Calculated properties

Q: What does HSE06 give for C11H14N2O7S (space group P2_1)?
A: The calculated VBM–CBM gap is 4.9 eV.